DFT results

TiNb₂Ru₃(1 1 0) slab (P4/mmm, #123), 6.4 Å thin film by HSE06 -> density of states within about 0.2 eV of the Fermi energy 0.533 states/eV per atom
SrPt2CuGa (I-4m2), (100) surface, 6.3 Å film by PBEsol (remark: doubtful) -> density of states within about 0.2 eV of the Fermi energy 0.390 states/eV per atom
La₄Au₂Ag₃(11-20) slab (P-3m1, #164), 10.2 Å thin film by r2SCAN -> density of states within about 0.2 eV of the Fermi energy 0.948 states/eV per atom
TaRh₂, thin (001)-oriented layer, about 12 Å thick, with iridium in place of the outermost rhodium by mBEEF -> density of states within about 0.2 eV of the Fermi energy 0.472 states/eV per atom
TaPd2Cu (I4/mmm) by r2SCAN-L -> density of states within about 0.2 eV of the Fermi energy 0.526 states/eV per atom, avg. Fermi velocity v_F 2.661 10⁵ m/s
AgIn₄ (I4/m, #87) by PBEsol -> density of states within about 0.2 eV of the Fermi energy 0.454 states/eV per atom
Pd₂AgSb(1 1 0) slab (Fm-3m, #225), 6.8 Å thin film by r2SCAN (remark: doubtful) -> density of states within about 0.2 eV of the Fermi energy 0.440 states/eV per atom
ScPtAg(1 0 0) slab (P4/nmm, #129), 8.7 Å thin film by HSE06 (remark: doubtful) -> density of states within about 0.2 eV of the Fermi energy 0.385 states/eV per atom
Pd₃AuZn₄(1 1 0) slab (P4/mmm, #123), 6.1 Å thin film by PBEsol -> density of states within about 0.2 eV of the Fermi energy 0.340 states/eV per atom
CrRu₂(1 0 0) slab (Pnma, #62), 10.3 Å thin film by LDA -> density of states within about 0.2 eV of the Fermi energy 1.071 states/eV per atom
CaHg₂(11-20) slab (P6/mmm, #191), 9.8 Å thin film by PBEsol (remark: doubtful) -> density of states within about 0.2 eV of the Fermi energy 0.645 states/eV per atom
PuPd₂Si₂(1 0 0) slab (I4/mmm, #139), 8.1 Å thin film by TASK (remark: not the ground state) -> density of states within about 0.2 eV of the Fermi energy 0.999 states/eV per atom, spin polarization ratio near the Fermi energy 58.55 %, largest atomic spin magnetic moment 5.614 μB